First-principles data

crystal  system  theory  ΔEf [eV]
orthorhombic cadmium stannate  Cd_i⁰ defect, pure-element reservoirs, 28-atom supercell  SevenNet-0 (machine-learned potential)  2.90